DFT results

formula; symmetry; case; functional; remark; result
interstitial Ni atom in a-SiOₓ (x = 1.75); -; net charge -1, mean of per-cell minimum-energy sites; r2SCAN meta-GGA; "this method missed its lab check; the glass is a bond-switching model"; separation of the nickel atom from its closest neighbor 1.90 Å
cubic Ge; Fd-3m; nickel interstitial at the 30° Shockley partial, Burgers vector 1/6⟨112⟩, line along ⟨110⟩, glide plane (111), core structure: glide set, with its core atoms paired along the line, one defect per 16.1 Å of line; r2SCAN meta-GGA; -; "nearest-neighbour distance of Ni in the bulk, charge state 0 2.40 Å; net charge on the nickel atom from Löwdin population analysis, for the bulk defect with total charge 0 0.49 e; relaxation volume in the bulk, charge state 0 7.5 Å3"